According to transition-state theory on ωB97M-V//r2SCAN+rVV10, the etch step (*O)3SiF + HF(g) + NH3(g) → (*O)2SiF2 + *OH + NH3(g) (HF breaking the Si-O back bond, with NH3 as the proton's relay) on OH-covered amorphous SiO2 (4.1 nm⁻²) (at a site where one Si atom starts bonded to F at 1.59, O at 1.60, O at 1.63, O at 1.63 Å, 1.45 nm² cell) (remark: r2SCAN+rVV10 missed its lab check on barriers; one patch of a glass that a learned potential made; one site of one small amorphous model; the reference surface relaxed to a lower form; the surface is metastable, as it has a lower form) has a log10 of the rate constant of crossing the barrier in s⁻¹ (from the adsorbed state, 25 °C) of 5.6, a log10 of the rate constant of crossing the barrier in s⁻¹ (from the adsorbed state, 250 °C) of 8.9 and a log10 of the rate constant of crossing the barrier in s⁻¹ (from the adsorbed state, 600 °C) of 10.7.